Computed values

Formula & Space group & System & Method & Result \\
\hline
Bi2 S1 Se2 & - & two-dimensional crystal & PBE+D4 & ionization potential 5.97 eV \\
Mo4 Ta1 W1 & Cmmm & (1+1) SL & AM05 & DOS near E$_F$ (about ±0.4 eV) 0.534 states/eV per atom \\